compound  symmetry  system  functional  remark  result
h-BN  P63/mmc, no. 194  defect pair of a B antisite on the N site and the H interstitial (B_N–H_i), at the measured lattice, charge 0, spin 1/2, about Cs symmetry, nucleus: N with 3 B at 1.45 Å, 3.26 Å from the atom with the most spin, mean of 2 alike  r2SCAN on HSE06 geometries  in a test radical the isotropic part was over 25% off the all-electron value  isotropic part of the nitrogen-14 hyperfine tensor 2.66 MHz; ¹⁴N anisotropic hyperfine constant b (A∥ = a + 2b) 0.92 MHz
wurtzite AlN  P63mc, no. 186  defect pair of N-site S and Al-site Zr (S_N–Zr_Al), charge +1, spin 1/2, about Cs symmetry, nucleus: N with 4 Al at 1.96 to 1.98 Å and 1 Zr at 2.42 Å, 2.42 Å from the atom with the most spin  HSE06  -  isotropic part of the nitrogen-14 hyperfine tensor -1.09 MHz; ¹⁴N anisotropic hyperfine constant b (A∥ = a + 2b) 1.17 MHz; e²Qq/h (¹⁴N) -0.39 MHz; quadrupolar asymmetry parameter ηQ 0.88; net spin within the atom's Voronoi cell 0.032 electrons; p-projected spin magnetization within the atom's PAW sphere 0.005 electrons